compound, space group, system, theory, remark, result, lab value
tetragonal CoTiSi, P4/nmm, under 15 GPa pressure, LDA, without LO-TO splitting, highest zone-center phonon frequency 481 cm-1, -
orthorhombic BS (boron monosulfide), Fmm2, -, DD-r2SCANH, -, calculated smallest direct gap 4.760 eV, -
orthorhombic AlZn2PdY, Imm2, -, r²SCAN, -, volume 18.2 Å³/atom, -
monoclinic ordered Cs0.5Rb0.5KAuBi, Pm, -, r²SCAN, -, highest zone-centre vibration of the computed cell 148.3 cm⁻¹; energy of mixing from CsK3Au2Bi2 and CsRb3Au2Bi2 in the Pm structure 6.548 meV/atom, -
trigonal V2TiBaO8, P-3m1, -, DSH, -, calculated band gap 5.17 eV, -
B5N4P, I-4, +1.6% uniaxial strain along [001], PBEsol, -, lowest optical phonon at the zone centre (negative if imaginary) 494.1 cm⁻¹; mean lattice thermal conductivity at 300 K 193.2 W/(m K); lattice thermal conductivity across the c axis at 300 K 191.1 W/(m K); lattice thermal conductivity along the c axis at 300 K 197.5 W/(m K); mean lattice thermal conductivity at 300 K with a single isotope of each element 222.5 W/(m K), -
rhombohedral NdNaSe2, R-3m, -, GAM, -, volume 29.9 Å³/atom, -
cubic W5Nb3, Im-3m, -, PBEsol+DMFT, -, largest lasting moment of a d shell in the paramagnet 0.000 μB; largest instantaneous moment of a d shell 1.700 μB; mass enhancement of the quasiparticles 1.024, -
monoclinic Sc3Na2KSe6, Cm, -, r2SCAN+D3(BJ), doubtful: it includes the strain energy of another functional's geometry, formation energy -1.85 eV/atom, -
monoclinic ZrSe2Br2, C2/m, "-3.6% (001) biaxial strain, out-of-plane dimension fixed", HSE06+D3, -, calculated band gap 2.05 eV, -
trigonal Hg3Mg3Se4Te2, P3m1, -, mTASK, -, calculated smallest direct gap 0.484 eV, -
NiAs-type SnAu, -, -, PBEsol, -, density of states within about 0.2 eV of the Fermi level 0.321 states/eV per atom; mean Fermi velocity 11.43 10⁵ m/s; shear modulus (Hill average) 23.34 GPa; Young's modulus (Hill average) 64.47 GPa; elastic constant C11 110.8 GPa; elastic constant C12 83.17 GPa, "Young's modulus 87 GPa (δ, bulk specimen, nanoindentation)"
monoclinic ordered CuAlS1.5Te0.5, C2, -, r²SCAN, -, shortest distance from S to its first shell of neighbours 2.275 Å; longest distance from S to its first shell of neighbours 2.343 Å, -
cubic GaAuLaSr, F-43m, -, SCAN, -, formation energy -0.73 eV/atom, -
GdAuZn2Ga, I-4m2, -, PBEsol, -, lowest optical phonon at the zone centre (negative if imaginary) 56.24 cm⁻¹, -
trigonal WTiSSe3, P3m1, -, BEEF-vdW, -, volume 22.5 Å³/atom, -